Computed values

| Compound | Symmetry | System | Functional | Remark | Result |
|---|---|---|---|---|---|
| monoclinic Cr5S8 | C2/m | - | r2SCAN+rVV10 | not the ground state | mean density of states in a window of roughly ±0.4 eV centred on EF 0.287 states/eV per atom; electron spin polarization in an energy window around EF 94.54 %; max. atomic spin moment ms 2.957 Bohr magnetons |
| (100) orthorhombic ordered Sb2Se1.5Te1.5 surface | Immm | 8.5 Å thick film | LDA | doubtful | work function Φ 4.8 eV |
| RbBeCl3 | Cmc21 | (010) surface, 6.9 Å film | WC | - | ionization potential (IP) 6.6 eV |
| MoVS4 | - | neutral antisite vanadium on the molybdenum sublattice in a sheet, 36-atom supercell, referenced to the pure elements | r2SCAN+SOC | - | energy of formation -0.1 eV |
| rhombohedral Zr2Pt2SnSi | R3m | - | HSE06 | - | V/N 20 Å³/atom |
| RuNiCu4 | P4/mmm | - | r2SCAN | - | calculated band gap 0.0 eV |
| zinc-blende CdSe | - | carbon substitutional on selenium (C_Se), substitution level 1/16 | r2SCAN | - | cell spin magnetic moment 2 Bohr magnetons |
| Cs2KIrF6 | Fm-3m | (110) surface, 9.6 Å film | HISS | - | calculated smallest direct gap 4.395 eV |
| monoclinic AgInSn | P2/m | neutral indium vacancy (V_In), periodic cell with 24 atoms | HSE06 | - | mean density of states in a window of roughly ±0.4 eV centred on EF 0.345 states/eV per atom |
| monoclinic V4W5 | C2/m | - | HSE12s | - | mean density of states in a window of roughly ±0.2 eV centred on EF 0.616 states/eV per atom |
| monoclinic AgCrO3F | C2/m | atomically thin sheet, thickness of 2 layers | r2SCAN+D3(BJ) | - | cleavage energy Ecl 0.6 J m⁻² |
| tetragonal RuPtNi2Al4 | P4/mmm | silver substitutional on platinum (Ag_Pt), substitution level 1/4 | r2SCAN+SOC | doubtful: it includes the strain energy of another functional's geometry | substitution energy E_sub 2.5 eV |